Task: estimate the HSE06 result for ordered AuIn0.5Al0.5SSe in P1.
Answer: formation enthalpy -0.54 eV per atom

Task: estimate the MACE-MPA-0 (machine-learned potential) result for KBe4Sb3 in P4/mmm.
Answer: formation enthalpy 0.07 eV per atom

Q: What does HSE06 give for sodium tetrathiophosphate in Pmn2_1?
A: The formation enthalpy is -0.95 eV per atom.

Task: estimate the revTPSS result for ZrTiPt in Imma (remark: doubtful: it includes the strain energy of another functional's geometry).
Answer: formation enthalpy -0.78 eV per atom

Q: What does HSE06 give for Zr4Ag3In in P4/mmm?
A: The formation enthalpy is -0.07 eV per atom.

Q: What does WC give for NaLiSeO4 in F-43m?
A: The formation enthalpy is -1.24 eV per atom.

Q: What does AM05 give for ordered Zr0.5Ti0.5ZnCuIn in P-4m2?
A: The formation enthalpy is -0.11 eV per atom.

Task: estimate the RPA@r2SCAN result for HgIn2Te2Se2 in P2.
Answer: formation enthalpy -0.44 eV per atom

Task: estimate the MS2 result for AgIn2AlF6 in Fm-3m (remark: doubtful: it includes the strain energy of another functional's geometry).
Answer: formation enthalpy -2.10 eV per atom

Task: estimate the LAK result for NbIr2Ga in I4/mmm (remark: doubtful: it includes the strain energy of another functional's geometry).
Answer: formation enthalpy -0.67 eV per atom

Task: estimate the r2SCAN result for Ta2W3Ti2 in R-3m.
Answer: formation enthalpy 0.01 eV per atom

Q: What does SCAN+rVV10 give for Zn2PbSeS3 in Cm?
A: The formation enthalpy is -0.54 eV per atom.

When Rb2TiBr6 (Fm-3m) is measured, the formation enthalpy is -1517 kJ/mol.
Task: estimate the MS1 result for vacancy-ordered double perovskite rubidium hexabromotitanate(IV).
Answer: formation enthalpy -1.66 eV per atom

Q: What does HSE06 give for Zr2Mg in I4/mmm?
A: The formation enthalpy is -0.01 eV per atom.

Q: What does LDA give for CaMgIn2 in Fm-3m?
A: The formation enthalpy is -0.39 eV per atom.

Task: estimate the r2SCAN-L result for BaAg2HfSe2S2 in C2.
Answer: formation enthalpy -1.22 eV per atom

Q: What does PBEsol give for lanthanum lutetium oxide in P6_3/mmc?
A: The formation enthalpy is -3.51 eV per atom.

Task: estimate the MACE-MPA-0 (machine-learned potential) result for CaPdAl6 in P4/mmm.
Answer: formation enthalpy -0.38 eV per atom

Q: What does r2SCAN give for YIrSi3 in I4mm?
A: The formation enthalpy is -0.84 eV per atom.

Q: What does PET-OMat-S (machine-learned potential) give for Ti2TaC3 in Immm?
A: The formation enthalpy is -0.86 eV per atom.

Task: estimate the r2SCAN result for PdRh2 in I4/mmm.
Answer: formation enthalpy 0.07 eV per atom

Q: What does HSE06 give for La2InSi2 in Immm (remark: doubtful: it includes the strain energy of another functional's geometry)?
A: The formation enthalpy is -0.73 eV per atom.

Task: estimate the PBEsol result for Be3CdS2Se2 in R3m.
Answer: formation enthalpy -0.76 eV per atom

Q: What does r2SCAN give for ordered Pt2Ge0.5Si0.5 in P4mm?
A: The formation enthalpy is -0.45 eV per atom.

Q: What does SCAN+rVV10 give for Ni4SiAs3 in P-6m2 (remark: doubtful: it includes the strain energy of another functional's geometry)?
A: The formation enthalpy is -0.37 eV per atom.

Q: What does LDA give for ScNb2B6 in P6/mmm?
A: The formation enthalpy is -0.94 eV per atom.

Task: estimate the HSE06 result for MoAu2 in C2/c (remark: doubtful: it includes the strain energy of another functional's geometry).
Answer: formation enthalpy 0.44 eV per atom

Q: What does PBEsol give for Ga6AsSb5 in P3m1?
A: The formation enthalpy is -0.14 eV per atom.

Task: estimate the r2SCAN+D3(BJ) result for TaPdTe3S in P3m1.
Answer: formation enthalpy -0.32 eV per atom

Task: estimate the PBEsol result for Mg3STe2 in Imm2.
Answer: formation enthalpy -1.00 eV per atom

Task: estimate the rev-vdW-DF2 result for ordered PdSeI0.5Br1.5 in Pm.
Answer: formation enthalpy -0.45 eV per atom

Task: estimate the BEEF-vdW result for ordered Ba0.5Sr0.5Ni2 in Immm.
Answer: formation enthalpy -0.03 eV per atom